Computed values

DFT (PBEsol) gives Sc substituting for Zn in ZnTe (P6_422, no. 181) (substitution level 1/12) (remark: doubtful) a total magnetization of the cell of 0.317 Bohr magnetons and a maximum site-projected spin moment of 0.111 Bohr magnetons.

DFT-LDA gives a free-standing 2D crystal of Sb4S2SeTe3 (Cm, no. 8) (1-layer slab) (remark: doubtful) an ionization potential (IP) of 6.09 eV.

DFT-LDA predicts that Ba2SrS3 (010) (Immm, no. 71) (slab thickness = 9.3 Å) has an electron affinity χ of 2.48 eV.

HSE06 hybrid DFT gives Sc3FeC4 (100) (Immm, no. 71) (slab thickness = 5.0 Å) a DOS near EF (about ±0.2 eV) of 0.236 states/eV per atom, a degree of spin polarisation around EF of 59.02 % and a maximum site-projected spin moment of 3.025 Bohr magnetons.